Calculated properties

tetragonal Rh₂Ni₂AsP [P4mm, No. 99] by HISS → mean density of states in a window of roughly ±0.4 eV centred on E_F 0.098 states/eV per atom
Pt₃TeS₅, two-dimensional crystal by r2SCAN+D3(BJ)-ATM+SOC (remark: doubtful) → ionisation energy 5.50 eV
Sr3AlO [Pm-3m] by LDA → mean density of states in a window of roughly ±0.4 eV centred on E_F 0.712 states/eV per atom
trigonal Pd₂Ni₂AgIn₅ [P3m1, No. 156], neutral In vacancy (V_In) (site 5 of 5), 30-atom simulation cell, with respect to the elemental phases by MACE-MPA-0 (machine-learned potential) → E_f 1.94 eV
monoclinic Mn₂CoO₆ [C2/m, No. 12] by r²SCAN (remark: not the ground state) → maximum site-projected spin moment 2.688 μ_B
orthorhombic Ge₃Si₆C [Imm2, No. 44], neutral Si-on-Ge antisite (Si_Ge) (site 1 of 3), 50-atom simulation cell, with respect to the elemental phases by r²SCAN → E_f -0.10 eV
cubic LiZrPtGa [F4̄3m, No. 216] by PBEsol → reciprocal of the direction-averaged inverse hole effective mass 0.685 m0, shear modulus (VRH average) 69.88 GPa, aggregate Young's modulus Y (VRH) 180.2 GPa, C11 194.8 GPa, C12 116.8 GPa
hexagonal Mg₃Y₃Rh₂Zn [P6̄2m, No. 189], (101̄0) slab, 19.2 Å thin film by SOGGA → vacuum work function 3.08 eV
rhombohedral Ca₂LaBiO₆ [R3̄, No. 148], (112̄0) slab, 6.0 Å thin film by SOGGA → ionisation energy 5.57 eV
monoclinic Co₃In₂O₈ [C2/m, No. 12], (110) slab, 9.9 Å thin film by PBEsol → vacuum work function 5.31 eV
MoNi₂, (001) thin film, ~8 Å slab cut parallel to {0001} of the hexagonal parent structure, with Cu occupying the outermost Ni sites by PBEsol → mean density of states in a window of roughly ±0.2 eV centred on E_F 0.567 states/eV per atom
orthorhombic Hf₃ZrTi₄Ge₄ [Amm2, No. 38] by r²SCAN → ΔH_f -0.74 eV/atom
orthorhombic Mg₈PdAu₂ [Immm, No. 71], (001) slab, 18.7 Å thin film by HSE06 (remark: doubtful: it includes the strain energy of another functional's geometry) → surface energy σ 0.95 J/m²
hexagonal CaPtGe [P6̄2m, No. 189], (101̄0) slab, 18.2 Å thin film by rev-vdW-DF2 (remark: doubtful: it includes the strain energy of another functional's geometry) → surface energy σ 1.15 J/m²
WAu3 [Fm-3m] by r²SCAN (remark: doubtful: the cell and its end members may not have kept one structure) → ΔH_mix from the Im3̄m end members W and Au 579.7 meV/atom
tetragonal ZrCuSiP [P4/nmm, No. 129], (100) slab, 3.6 Å thin film by r²SCAN → vacuum work function 4.75 eV
rhombohedral Ti₃MoC₄ [R3̄m, No. 166] by PBEsol (remark: without LO-TO splitting) → highest Γ-point phonon frequency 730 cm^-1
CoAsS [Pmn21], (010) surface, 4.5 Å film by r2SCAN+SOC → mean density of states in a window of roughly ±0.2 eV centred on E_F 0.511 states/eV per atom
triclinic La₆Sn₂Te₃S [P1̄, No. 2], Hf atom occupying a La lattice site (Hf_La) (next to 2 S, 1 Sn and 3 Te), 1 of 18 replaced by PET-MAD-S 1.6 (machine-learned potential) → substitution energy 3.04 eV
trigonal K₂PbSnAs₂ [P3m1, No. 156], (112̄0) slab, 10.5 Å thin film by r²SCAN → CBM depth below vacuum 2.97 eV
rhombohedral Pd₂AuSi₄ [R3̄m, No. 166], (101̄1) slab, 10.0 Å thin film by LDA (remark: doubtful: it includes the strain energy of another functional's geometry) → surface energy σ 1.04 J/m²
rhombohedral La₂CuAl₆Si₄ [R3̄m, No. 166], (101̄1) slab, 7.2 Å thin film by HSE06 → mean density of states in a window of roughly ±0.2 eV centred on E_F 0.239 states/eV per atom
trigonal ordered Ta₀.₅Nb₀.₅W₂ [P3̄m1, No. 164], (112̄0) slab, 9.0 Å thin film by HSE06 → mean density of states in a window of roughly ±0.2 eV centred on E_F 0.542 states/eV per atom
orthorhombic Fe₅CoPt₄ [Pmmm, No. 47] by HSE06 → magnetization M 1.96 μB per atom